G₀W₀@r²SCAN + r²SCAN relaxation energies run on zinc-blende GaP (space group F-43m), gold substitutional on gallium (remark: spin-orbit coupling matters here, and is left out; less sure for a partly filled d or f shell; not converged with the cell's size; not checked against measurements) finished: (−/2−) CTL above the VBM = 1.24 eV
DD-PBE0 on HSE06 geometries run on monoclinic HfO2 (space group P21/c), scandium substitutional on hafnium neighboring an interstitial copper atom, charge +1, spin 1/2, about C1 symmetry, nucleus: Hf with 7 O at 2.04 to 2.27 Å, 3.76 Å from the atom with the most spin (remark: hardly checked against measurements for such a metal; the isotropic part lacks core polarization) finished: isotropic hyperfine coupling constant of ¹⁷⁷Hf = 3.10 MHz, dipolar ¹⁷⁷Hf hyperfine coupling constant T (A∥ = a_iso + 2T) = 0.74 MHz
rev-vdW-DF2 run on clean Ru(0001) surface, band of the wag of CH2 bonded to N and Ru (mixed with the rock of CH3 bonded to N; one mode per cell) at the reacting site after the step NMe2* → MeN=CH2* + H* (earlier: NMe2 is adsorbed alone), 1.0 nm² supercell (remark: such values missed their lab check in r2SCAN+rVV10; the product may have lower forms) finished: harmonic vibrational frequency = 1034 cm^-1
ωB97M-V/C-PCM//B3LYP-D4 run on HF2⁻-induced splitting of ScCl2(H2O)-OSc(OH)2(H2O) (Sc2O3 model cluster) at its Sc–O bond under aqueous conditions, 1 M etchant, 3 extra explicit solvent waters, competing path to the lowest found, bond from metal to incoming group forms first (remark: this method missed its lab check; the metal has fewer neighbors than in many solids, so may react far more easily than its film; the metal may hold too few waters; ωB97M-V's barriers on metals are below measured ones; forms with a further bridge, which can be much lower, were left out) finished: ΔG‡ at 25 °C (maximum rise in G from the reactants or any prior minimum) = 63.6 kJ/mol
r²SCAN ΔSCF on HSE06 geometries run on coherent Si0.5Ge0.5/Si(001) heterostructure with Si0.5Ge0.5 strained to the substrate, Si atom (bonded to 2 Si at 2.36 Å and 1 Ge at 2.48 Å; 2.1 Å from the defect's centre; 6.0 Å into the Si0.5Ge0.5 from the interface) at a Ge vacancy (charge -2; 4.9 Å into the Si0.5Ge0.5 from the interface) in a stack (remark: atoms' shifts narrowly missed their lab check; one small model of the interface; the frozen core made Si's shifts 12% too large in test molecules) finished: Si 2p core-level shift (CLS) from the mean binding energy inside the Si0.5Ge0.5 in the absence of the defect = -0.79 eV
HSE06 on r²SCAN+rVV10 geometries run on Si,Ce co-doped antipolar orthorhombic Pbca Hf0.5Zr0.5O2 with 3.12% Si and 3.12% Ce on the cation sites, zero pressure, one Hf15Zr15SiCeO64 SQS (remark: not checked against measurements) finished: computed bandgap energy (counting any defect levels) = 3.99 eV
r²SCAN+rVV10 run on amorphous SiO2 film surface carrying 4.1 fluorine atoms per nm², ligand transfer F* + GeCl4 → Cl* + GeFCl3, which hands Cl to a top Si atom (originally bonded to 3 O and 1 F), surface unit cell of 1.45 nm² (remark: one patch of a glass that a learned potential made; the surface is metastable, as it has a lower form) finished: length of the newly formed Cl-Si bond in the product = 2.01 angstrom
DFT-r2SCAN run on ZrSi2 (space group Cmcm), free-standing 0.93 nm diameter [100] nanowire, 15 atoms per repeat, as Zr5Si10 (remark: partly reconstructed from the ideal cut; magnetic here, unlike the bulk, perhaps spuriously; its moments gain little, and may vanish with more k-points) finished: density of states at the Fermi level = 0.350 states/(eV atom)
ωB97M-V/SMD//B3LYP-D4 run on NH3-facilitated water attack on cluster-modeled SiCN (Si(CH2SiH3)(OH)2-NHSiH3) with Si-N bond rupture in an aqueous medium, extra explicit waters: 3, etchant: 1 M, mechanism: associative (remark: this method missed its lab check) finished: Gibbs energy change ΔG for forming the prereaction complex from the separated reactants at 25 °C = 22.8 kJ/mol, ΔG‡(TS1) vs. separated reactants (Si–O formation + H transfer, 25 °C) = 66.6 kJ/mol, ΔG for forming the first intermediate, an adduct, from the separate reactants at 25 °C = 61.1 kJ/mol, Gibbs free energy change from the isolated reactants to the second transition state (hydrogen transfer) at 25 °C = 76.3 kJ/mol, Gibbs energy ΔG of the 2nd intermediate (addition complex) relative to the infinitely separated reactants at 25 °C = 35.8 kJ/mol, Gibbs free energy change from the separated reactants to the product complex at 25 °C = -14.3 kJ/mol
r²SCAN+rVV10 run on polar orthorhombic (Pca21) HfO2 with Gd on 12.5% of the cation sites and compensating vacancies on 3.12% of the O sites, (111) film at 0% biaxial strain, one quasi-random Hf28Gd4O62 cell, uniform polarization reversal with the polar and spacer layers swapping roles (remark: 4f levels left out) finished: V‡ per cation site = 33.98 Å^3, computed bandgap energy (at the transition state) = 4.34 eV
DD-PBE0 on r²SCAN geometries run on additional chromium atom in the amorphous Si3N4 matrix, charge state q = +3, electron chemical potential at midgap, average over the cells' most stable sites (remark: not checked against measurements; a learned potential made the glass; the guest binds to a flaw of the glass in some cells; the glass settled further in some cells) finished: solution energy (atomic Cr reference) = -1.18 eV
r²SCAN with a full core hole run on non-crystalline Ga-Zn oxide of metal composition Ga:Zn = 1:2, O atom (of a hydroxyl; neighbours Zn at 1.96 Å (which has 4 O), Zn at 2.02 Å (4 O), Zn at 2.27 Å (4 O); H at 0.990 Å; 0.99 Å from the defect) at interstitial H (charge +1; as a hydroxyl; nearest metals Zn at 2.3 Å, Zn at 2.5 Å, Ga at 2.6 Å, Zn at 2.8 Å and Ga at 2.9 Å), broadening of 1 eV, energy axis shifted so the ZnO peak matches experiment (remark: not checked against measurements; a learned potential made the glass; includes a lasting rearrangement of the glass) finished: O K-edge XANES peak cross-section (only peak) = 1.55 Mb
CCSD(T)//ωB97X-D3(BJ) run on the gas-phase ion-pair formation e⁻ + ZnEt(NMe2) → ZnEt⁻ + NMe2⁺ (rearranged) + e⁻ (remark: not checked against measurements) finished: thermochemical onset at 0 K = 8.04 eV
r²SCAN on HSE06 geometries run on zinc-blende BN, carbon substitutional on nitrogen neighboring the boron vacancy, charge -1, spin 1/2, about Cs symmetry, nucleus: B with 4 N at 1.50 to 1.58 Å, 1.5 Å from the atom with the most spin, mean of 2 alike (remark: in a test radical the isotropic part was over 25% off the all-electron value) finished: isotropic ¹¹B hyperfine coupling constant = -15.6 MHz, ¹¹B anisotropic hyperfine constant b (A∥ = a + 2b) = 1.75 MHz
r²SCAN+rVV10//rev-vdW-DF2 run on adlayer of hfac on Al/Cu-terminated η2-CuAl(001) (axes b < c < a), 1.48 nm² cell, hfac: hexafluoroacetylacetonate (remark: not checked against measurements; at best metastable in rev-vdW-DF2) finished: ΔEf per adsorbate at θ = 0.7 nm⁻² (ref. H2O(g), CH4(g), HF(g), H2(g)) = 7.36 eV, ΔEf per adsorbate at θ = 2.0 nm⁻² (ref. H2O(g), CH4(g), HF(g), H2(g)) = 7.65 eV
r²SCAN+rVV10 run on Hf0.5Zr0.5O2 + 12.5 at.% Ce (cation basis), orthorhombic Pbca, antipolar, polar-phase (111) in-plane lattice, ε∥ = -2%, this phase in its lowest-energy epitaxial orientation, single quasirandom Hf14Zr14Ce4O64 supercell finished: V per cation = 33.61 Å^3, average biaxial film stress σf (compressive negative) = -6.9 GPa
r²SCAN ΔSCF on r²SCAN+rVV10 geometries run on 0.25 ML O(fcc)/Ir(111)-(2×2), C atom (in C7H9; bonded to 3 C) of the adsorbed product of the step Ru(EtCp)2 → Ru(EtCp)* + EtCp*, areal coverage of 0.98 per square nanometer (remark: its lab check passed, but had no case like this; the product may have lower forms) finished: binding energy of the C 1s photoemission line (zero at the Fermi level, calibrated using one measured line) = 283.53 eV
DFT-r2SCAN run on CoSi2 (space group Fm-3m), (111) cleavage with Al replacing Si atoms at the fracture plane, C1 fluorite type, Al density 2.05 nm⁻² (1/4 planar primitive cells), cell kept neutral, split between atomic planes 1.53 Å apart, Si as the outermost layer on each side finished: normal traction Tn at rigid opening δ = 0.25 Å = 26.0 GPa, normal traction Tn at rigid opening δ = 0.45 Å = 29.9 GPa, normal traction Tn at rigid opening δ = 0.65 Å = 27.2 GPa, normal traction Tn at rigid opening δ = 0.9 Å = 21.7 GPa, normal traction Tn at rigid opening δ = 1.4 Å = 9.82 GPa, normal traction Tn at rigid opening δ = 2.2 Å = 2.78 GPa
r²SCAN ΔSCF run on amorphous In-Ga-Zn-O (In:Ga:Zn = 1:2:1), Zn atom (neighbours O at 1.85, 1.86 and 1.92 Å; nearest metal Ga at 3.00 Å; 3.15 Å from the defect) at interstitial H (charge +1; as a hydroxyl; nearest metals Ga at 2.5 Å, In at 2.7 Å, In at 3.0 Å, Zn at 3.0 Å and Ga at 3.1 Å) (remark: not checked against measurements; a learned potential made the glass; without the cell's charged background, about 0.2 eV higher per unit of positive charge) finished: Zn 2p core-level binding energy shift relative to the Zn average in the defect-free film = 0.48 eV
DFT-r2SCAN run on TaN (space group P-62m), Na on Ta's site, the lowest of the inequivalent sites, rich limits set by the pure elements or spontaneous vacancies, ignoring other compounds (remark: not checked against measurements; may not be converged with the cell's size) finished: solution energy of Na under Ta-rich conditions, relative to bulk Na = 1.93 eV, solution energy of Na under N-rich conditions, relative to bulk Na = -0.77 eV
r²SCAN ΔSCF on r²SCAN+rVV10 geometries run on hydroxylated α-Al2O3(0001) surface with 15.3 bridging OH groups per nm², N atom (in C10H24N3W; bonded to 2 C and W) of the adsorbed product of the step O-H* + W(NtBu)2(NMe2)2 → O-W(NtBu)2(NMe2)* + HNMe2, areal coverage of 0.73 per square nanometer (remark: its lab check passed, but had no case like this; the product may have lower forms) finished: N 1s core ionization energy (relative to the vacuum level of the surface with no adsorbate, calibrated using one experimental peak) = 401.63 eV
RPBE//r²SCAN+rVV10 run on Nb(110) with 7.3×10¹⁴ F/cm² on its terrace, etch step *NbOF + *F → NbOF2(g) (the Nb is an adatom, and takes F from the terrace), surface unit cell of 1.23 nm² (remark: not checked against measurements; the open-shell product is less sure) finished: reaction energy of the product desorption step = 2.70 eV
ωB97M-V/C-PCM//B3LYP-D4 run on HfF3-NH2 + H2O reaction (aq, Hf–N cleavage, cluster model of oxidized Hf nitride surface), +3 explicit H2O, pure H2O, hydrolysis (remark: this method missed its lab check; the change with temperature is unreliable; the metal has fewer neighbors than in many solids, so may react far more easily than its film; the metal may hold too few waters; ωB97M-V's barriers on metals are below measured ones) finished: lg(k/s⁻¹) per bond from Eyring theory in pure H2O at 80 °C = 6.4, lg(k/s⁻¹) per bond from Eyring theory in pure H2O at 160 °C = 7.5
r²SCAN ΔSCF run on Ti3AlC(001)/m-HfO2(001)/Ti3AlC(001) stack, C atom (bonded to 6 Ti at 2.03 to 2.16 Å; 4.1 Å from the defect's centre; 2.0 Å into the electrode from the electrode's outer plane) at N on C's site (2.1 Å into the electrode from the electrode's outer plane) in a stack (remark: atoms' shifts narrowly missed their lab check; one small model of the interface; the stack's own moments are left out) finished: C 1s CEBE (zero at EF, scale calibrated to one measured line) = 282.03 eV, ΔEB(C 1s) relative to the electrode-interior average without the defect = 0.04 eV